First-principles data

Bi3PTe6 (space group R3m, No. 160) by SCAN+rVV10 (remark: doubtful: it includes the strain energy of another functional's geometry) -> heat of formation -0.02 eV/atom
Mg2Hf2Sc (space group I4/mmm, No. 139) by DFT-PBEsol -> heat of formation 0.05 eV/atom
NbIr (space group Pmma) by DFT-PBEsol -> heat of formation -0.53 eV/atom
Sb2STe2 (space group Cm, No. 8) by PET-OMAD-S+D3(BJ) (machine-learned potential) -> heat of formation -0.15 eV/atom
Sc2Ti2PSb (space group I4mm) by DFT (r2SCAN) -> heat of formation -0.97 eV/atom
UNiSn2 (space group P4/nmm, No. 129) by hybrid DFT (HSE06) (remark: not the ground state; doubtful: it includes the strain energy of another functional's geometry) -> heat of formation -0.42 eV/atom
In3Al2P4Sb (space group R3m, No. 160) by hybrid DFT (HSE06) (remark: doubtful: it includes the strain energy of another functional's geometry) -> heat of formation -0.36 eV/atom
AgAlTe2 (space group Amm2) by SOGGA (remark: doubtful: it includes the strain energy of another functional's geometry) -> heat of formation -0.13 eV/atom
CrPt4Ni3 (space group I4/mmm, No. 139) by DFT (r2SCAN) (remark: doubtful) -> heat of formation -0.21 eV/atom
Ag2FeGeSe4 (space group Pmn2_1, No. 31) by DFT-PBEsol (remark: not the ground state) -> heat of formation -0.12 eV/atom [measured: Ag2FeGeSe4 (phase not stated): formation enthalpy -221.1 kJ/mol, or -0.2864 eV/atom (298 K, second of two phase regions, EMF of galvanic cells)]
HgV2O6 (space group Amm2, No. 38) by DFT (LDA) (remark: doubtful: it includes the strain energy of another functional's geometry) -> heat of formation -2.02 eV/atom
TiVSn2S8 (space group P-3m1, No. 164) by HSE06+D3(BJ) (remark: doubtful: it includes the strain energy of another functional's geometry) -> heat of formation -0.93 eV/atom
MgPb2S2Se (space group I4mm, No. 107) by PET-OMAD-S (machine-learned potential) -> heat of formation -0.76 eV/atom
LiRhSe2 (space group R-3m, No. 166) by DFT (LDA) -> heat of formation -0.70 eV/atom
Ca2LaInS4 (space group Imma), Imma order with 46% unlike pairs by vdW-DF-C09 (remark: doubtful: it includes the strain energy of another functional's geometry) -> heat of formation -1.97 eV/atom
HfAu8 (space group I4/mmm, No. 139) by MACE-MPA-0 (machine-learned potential) -> heat of formation -0.20 eV/atom